Q: What does HSEsol give for Pt substituting for Pd (next to 4 Pd and 8 V) in V2Pd3 [I4/mmm] (1 in 15)?
A: The N(E) within ~0.4 eV of E_F is 0.664 states/eV per atom.

Q: What does rev-vdW-DF2 give for BaPdGe [P2₁3, No. 198]?
A: The N(E) within ~0.4 eV of E_F is 0.350 states/eV per atom.

Task: estimate the PBEsol+D3(BJ) result for a neutral silver-site vacancy (site 2 of 5) in Ag₅Al₇ [Pm, No. 6] (24-atom cell).
Answer: N(E) within ~0.4 eV of E_F 0.335 states/eV per atom

Task: estimate the r2SCAN result for Sc2AsSe [P63/mmc].
Answer: N(E) within ~0.4 eV of E_F 0.423 states/eV per atom

Task: estimate the PBEsol result for B19 TiPd [Pmma].
Answer: N(E) within ~0.4 eV of E_F 1.177 states/eV per atom

Task: estimate the r2SCAN+SOC result for neutral tungsten on the rhodium site in W₃RhB₃ [Cmcm, No. 63] (42-atom cell).
Answer: N(E) within ~0.4 eV of E_F 0.365 states/eV per atom

Q: What does optB86b-vdW give for neutral interstitial silicon in LaV₂Si₂C [P4/mmm, No. 123] (24-atom cell)?
A: The N(E) within ~0.4 eV of E_F is 0.647 states/eV per atom.

Q: What does r2SCAN+D4 give for neutral interstitial phosphorus in La₄SbP₂Se [P2/m, No. 10] (32-atom cell)?
A: The N(E) within ~0.4 eV of E_F is 0.322 states/eV per atom.

Q: What does r2SCAN give for substitutional nickel on the ruthenium site in RuCo₆ [R3̄m, No. 166] (25% Ni)?
A: The N(E) within ~0.4 eV of E_F is 0.831 states/eV per atom, the near-E_F spin polarization is -51.95 %, the net spin magnetic moment per cell is 47.33 Bohr magnetons and the largest on-site spin moment is 2.007 Bohr magnetons.

Task: estimate the HSE06 result for neutral palladium on the selenium site (next to 3 Pd) in Pd₂SnTe₃Se₃ [Cm, No. 8] (27-atom cell) (remark: doubtful).
Answer: N(E) within ~0.4 eV of E_F 0.346 states/eV per atom

Q: What does HSE06 give for Sr₆PtBi₂ [P6̄2m, No. 189]?
A: The N(E) within ~0.4 eV of E_F is 0.489 states/eV per atom.

Task: estimate the r2SCAN+SOC result for substitutional zirconium on the lutetium site in LuCo₃B₂ [P6/mmm, No. 191] (1 in 6).
Answer: N(E) within ~0.4 eV of E_F 0.527 states/eV per atom

Q: What does r2SCAN+D3(BJ) give for a neutral Cu interstitial in TiPt4Se8Te2 [P3m1] (45-atom cell)?
A: The N(E) within ~0.4 eV of E_F is 0.326 states/eV per atom, the near-E_F spin polarization is 20.85 %, the net spin magnetic moment per cell is 1.095 Bohr magnetons and the largest on-site spin moment is 0.380 Bohr magnetons.

Task: estimate the r2SCAN result for a neutral Pd vacancy (site 5 of 5) in Y3VPd12 [P4/mmm] (32-atom cell).
Answer: N(E) within ~0.4 eV of E_F 0.469 states/eV per atom

Q: What does SCAN+rVV10 give for A15 Nb₃Si [Pm3̄n, No. 223]?
A: The N(E) within ~0.4 eV of E_F is 1.014 states/eV per atom.

Q: What does HSE06+D3(BJ) give for a neutral titanium-site vacancy in TiPt₂S₂Se₄ [P3̄m1, No. 164] (36-atom cell) (remark: doubtful: the average over energy may be far from the value at the Fermi level itself, and can even change the other way)?
A: The N(E) within ~0.4 eV of E_F is 0.294 states/eV per atom.

Task: estimate the revTPSS result for a neutral Pd vacancy in Ca2PtPdSn4 [Amm2] (32-atom cell).
Answer: N(E) within ~0.4 eV of E_F 0.372 states/eV per atom

Q: What does vdW-DF2 give for substitutional indium on the aluminum site (site 1 of 4) in AgAl₇ [R3̄m, No. 166] (1 in 28)?
A: The N(E) within ~0.4 eV of E_F is 0.362 states/eV per atom.

Task: estimate the PBEsol result for PtBiSe [P213].
Answer: N(E) within ~0.4 eV of E_F 0.431 states/eV per atom

Task: estimate the BEEF-vdW result for W substituting for Al (next to 8 Al and 4 Ti) in TiAl2 [I41/amd] (1 in 16).
Answer: N(E) within ~0.4 eV of E_F 0.508 states/eV per atom

Q: What does PBEsol give for substitutional cadmium on the gold site in L10 AuCu [P4/mmm, No. 123] (1 in 16)?
A: The N(E) within ~0.4 eV of E_F is 0.289 states/eV per atom.

Q: What does PBEsol give for substitutional silicon on the gallium site (12-fold site) in LaCu₄Ga₆ [P6̄m2, No. 187] (1 in 18)?
A: The N(E) within ~0.4 eV of E_F is 0.323 states/eV per atom.

Q: What does vdW-DF3-opt1 give for substitutional gallium on the silicon site (9-fold site) in ScRh₃Si₇ [R3̄c, No. 167] (1 in 28)?
A: The N(E) within ~0.4 eV of E_F is 0.124 states/eV per atom.

Task: estimate the PBEsol result for PtCu₂Ag₃ [Cm, No. 8].
Answer: N(E) within ~0.4 eV of E_F 0.332 states/eV per atom and energy relative to the composition-weighted average of PtCu₅ and PtAg₅ in their C2/m forms 56.98 meV per atom